DFT results

formula	space group	theory	electron effective mass along the c axis [m₀]	electron m* (∥ b) [m₀]
RbPbPS4	Pnma	r2SCAN+rVV10	0.39	0.86